Calculations on H adatom on the Ru(10-15) surface with an initial O areal density of 8.9 nm⁻² (slab area 1.35 × 10⁻¹⁴ cm² per cell) with optB88-vdW//rev-vdW-DF2 (remark: the same calculation in rev-vdW-DF2 missed its lab check on clean surfaces; the search may have missed a lower arrangement of the layer) yield a ΔE_form, H2(g) reference of -0.10 eV and a change in adsorption energy relative to the clean surface (positive = weaker binding) of 0.50 eV. Calculations on Cl on O's site in amorphous InGaZnO4 (at an O site originally bonded to Zn at 1.97 Å, In at 2.06 Å, In at 2.20 Å, In at 2.21 Å, Fermi level at the conduction band minimum, against ½Cl2 and ½O2) with HSE06 (remark: a learned potential made the glass; not checked against measurements; one site in one model) yield an E^f (q = +1) of 2.02 eV and an E^f (q = -1) of 2.85 eV. Calculations on CHCH(C)O adsorbed on Mo(111) with rev-vdW-DF2 (remark: this method missed its lab check) yield a formation energy relative to CH4(g), H2O(g) and H2(g) of 1.89 eV. Calculations on the CC(O)O/Ir(111) adsorption system with RPBE//rev-vdW-DF2 (remark: the same calculation in rev-vdW-DF2 missed its lab check) yield a formation energy relative to CH4(g), H2O(g) and H2(g) of 4.37 eV. Calculations on CHCHCC adsorbed on Al-terminated Al3Ta(110) with optB88-vdW//rev-vdW-DF2 (remark: the same calculation in rev-vdW-DF2 missed its lab check) yield a reaction energy of formation from gaseous CH4 and gaseous H2 of 5.35 eV. Calculations on Pt(CH2)(CH3)(cod) adsorbed on Si-terminated PtSi(011) (axes b < a < c) (cod: 1,5-cyclooctadiene) with RPBE//rev-vdW-DF2 (remark: the same calculation in rev-vdW-DF2 missed its lab check) yield an E_f [reference phases: Pt(s), CH4(g), H2(g)] of 10.99 eV. With DD-PBE0, we obtain for the N_O defect in a-In-Ga-O (In/Ga = 3/1) (in place of an O atom that was bonded to Ga at 1.84 and 1.98 Å and In at 2.24 and 2.43 Å, Fermi level at the bottom of the conduction band, with 1/2 N2 and 1/2 O2 as references) (remark: a learned potential made the glass; not checked against measurements, and a related check on crystals missed; a single hole may be bound too weakly; one site in one model) an E^f (q = 0) of 4.66 eV. With r²SCAN+rVV10//rev-vdW-DF2, we obtain for adsorbed W(CH3C(CH2)(CH3)N) on W(110) (remark: the same calculation in rev-vdW-DF2 missed its lab check) a formation energy w.r.t. W(s) + CH4(g) + NH3(g) + H2(g) of 2.83 eV. With r²SCAN+rVV10//rev-vdW-DF2, we obtain for Hf(NH2)I4 adsorbed on Hf/N-terminated HfN(100) (remark: the same calculation in rev-vdW-DF2 missed its lab check; the program warned about an electronic state) a formation energy w.r.t. Hf(s) + HI(g) + NH3(g) + H2(g) of -12.02 eV. Calculations on the PF2O/Rh(111) adsorption system with rev-vdW-DF2 (remark: this method missed its lab check) yield a formation energy ΔEf with respect to gaseous H2O, PH3, HF and H2 of -2.93 eV. Calculations on the N_O defect in a-Ga-Zn-O (Ga/Zn = 1/2) (Fermi level at the conduction band edge, reference states ½N2 and ½O2, oxygen site with original nearest neighbors Ga (1.92 Å) and Zn (1.96, 1.99, 2.09 Å)) with r2SCAN (remark: a learned potential made the glass; not checked against measurements, and a related check on crystals missed; one site in one model) yield an E^f (q = +1) of 5.58 eV and an E^f (q = -1) of 3.29 eV. Calculations on Al(N(CH3)2)(dmap) adsorbed on Al-terminated θ-CuAl2(001) (dmap: 1-dimethylamino-2-propoxide) with RPBE//rev-vdW-DF2 (remark: the same calculation in rev-vdW-DF2 missed its lab check) yield an energy of formation from Al(s), CH4(g), H2O(g), NH3(g) and H2(g) of 6.40 eV.